Computed values

1. GaRh5Mg2B2 in P4/mbm: PBEsol, quasi-harmonic to first order average linear thermal expansion coefficient from 300 to 1000 K calculated with PBEsol 10.0 10⁻⁶/K, mean linear thermal expansivity at 300 K calculated with the PBEsol functional 9.1 10⁻⁶/K, mode-averaged Grüneisen parameter at 300 K calculated with the PBEsol functional 1.86, PBEsol thermal pressure coefficient at 300 K 5.37 MPa/K
2. NbSiSb in P4/nmm: PBEsol, quasi-harmonic to first order average linear thermal expansion coefficient from 300 to 1000 K calculated with PBEsol 8.4 10⁻⁶/K, mean linear thermal expansivity at 300 K calculated with the PBEsol functional 7.8 10⁻⁶/K, mode-averaged Grüneisen parameter at 300 K calculated with the PBEsol functional 1.61
3. SnNb3H in Ama2: PBEsol, quasi-harmonic to first order average linear thermal expansion coefficient from 300 to 1000 K calculated with PBEsol 7.7 10⁻⁶/K, mean linear thermal expansivity at 300 K calculated with the PBEsol functional 6.9 10⁻⁶/K, mode-averaged Grüneisen parameter at 300 K calculated with the PBEsol functional 1.68
4. DyRbO2 in R-3m: PBEsol, quasi-harmonic to first order average linear thermal expansion coefficient from 300 to 1000 K calculated with PBEsol 14.3 10⁻⁶/K, mean linear thermal expansivity at 300 K calculated with the PBEsol functional 13.3 10⁻⁶/K, mode-averaged Grüneisen parameter at 300 K calculated with the PBEsol functional 1.58, PBEsol thermal pressure coefficient at 300 K 3.42 MPa/K, axial thermal expansivity α_a at T = 300 K using the PBEsol functional 11.1 10⁻⁶/K, PBEsol linear thermal expansion coefficient along the b axis at 300 K 11.1 10⁻⁶/K